{"formula": "BaBiS2F", "sg": "P4/nmm", "case": "(101) surface, 11.8 Å film", "xc": "LDA", "electron affinity [eV]": 3.92}
{"formula": "Fe5Al8", "sg": "I-43m", "xc": "PBEsol", "density of states within about 0.4 eV of the Fermi level [states/eV per atom]": 0.542, "spin polarisation near the Fermi level [%]": -49.41, "largest spin moment on one atom [μB]": 1.794}
{"formula": "Co4Ga3Ge", "sg": "P4/mmm", "case": "(110) surface, 4.0 Å film", "xc": "LDA", "remark": "doubtful: it includes the strain energy of another functional's geometry", "surface energy [J/m2]": 1.98}
{"formula": "VNb3Ta4", "sg": "P4/mmm, tetragonal", "case": "lead at the niobium position (14-fold site), 1 in 12", "xc": "r2SCAN+SOC", "density of states within about 0.4 eV of the Fermi level [states/eV per atom]": 1.200}
{"formula": "GaAgScLa", "sg": "F-43m, cubic", "xc": "r2SCAN", "formation energy [eV/atom]": -0.42}
{"formula": "Mo2Co3Si4", "sg": "Imm2", "case": "(010) surface, 5.8 Å film", "xc": "PBEsol", "work function [eV]": 4.57}
{"formula": "cubic FeBaO3", "sg": "Pm-3m, cubic", "xc": "WC", "remark": "doubtful", "spin polarisation near the Fermi level [%]": -18.34}
{"formula": "Cu4Ta5Ge4", "sg": "I4/m, tetragonal", "xc": "r2SCAN+SOC", "density of states within about 0.4 eV of the Fermi level [states/eV per atom]": 0.270}
{"formula": "double perovskite Cs2NaSbCl6", "sg": "Fm-3m", "case": "neutral Sb vacancy, 40-atom cell, from the pure elements", "xc": "AM05", "remark": "doubtful: it includes the strain energy of another functional's geometry", "formation energy [eV]": 4.95}
{"formula": "Co3Fe2Ge", "sg": "P-3m1, trigonal", "xc": "r2SCAN", "formation energy [eV/atom]": -0.23}
{"formula": "(100) AlMoHf6 surface", "sg": "I4/mmm, tetragonal", "case": "4.5 Å film", "xc": "HSE06", "calculated band gap [eV]": 0.00}
{"formula": "Ca2Cu3ZnGe4", "sg": "P-4m2", "case": "neutral Ca-on-Cu antisite (4-fold site), 30-atom cell, from the pure elements", "xc": "PET-OMat-S (machine-learned potential)", "formation energy [eV]": 0.74}
{"formula": "PtSeTe", "sg": "P-3m1, trigonal", "case": "ultrathin sheet, 1 layer", "xc": "LDA", "work function [eV]": 5.17}
{"formula": "Sr3AsBi", "sg": "Pmmn", "case": "(100) surface, 7.2 Å film", "xc": "LDA", "remark": "doubtful", "work function [eV]": 3.87}
{"formula": "(010) Ge3Si surface", "sg": "Pmc21, orthorhombic", "case": "13.7 Å film, hydrogen-capped", "xc": "HSE12", "calculated band gap [eV]": 1.51}
{"formula": "NbAg3S4", "sg": "P-43m, cubic", "case": "zinc at the silver position, 1 in 12", "xc": "WC", "remark": "doubtful", "substitution energy [eV]": 0.13}